crystal	symmetry	case	functional	remark	result
intermetallic CuSn4AuBi4(100) surface	C2	6.6-Å-thick slab	PBE	-	WF 3.82 eV
InGaSeTe	R3m	Br substituting for Se, 25% Br	PBE+D3(BJ)	-	unit-cell parameter a 4.109 angstrom; average bond length at the dopant site (3 nearest neighbors) 2.780 angstrom; volumetric strain based on volume per atom 3.071 %
ordered W0.5Mo0.5C	Pmm2	-	PBEsol	-	electronic DOS in a window of about ±0.4 eV centered on the Fermi energy 0.191 states/eV per atom
GeBiSbSe4	-	2D form	r2SCAN	doubtful	CBM depth below vacuum 4.69 eV